Formula & Symmetry & System & Method & CBM depth below vacuum [eV] \\
\hline
In3Al2PAs4 & Imm2 & (100) surface, 8.3 Å film & HSE06 & 3.82 \\
ordered In$_{0.6}$Al$_{0.4}$P & C2 & (100) face, 4.5 Å film & HSE06 & 4.34 \\
AuSbTe & C2/c & (110) face, 12.6 Å film & vdW-DF2 & 4.62 \\
BaWN$_3$ & C2/m & (010) face, 5.8 Å film & TASK & 0.90 \\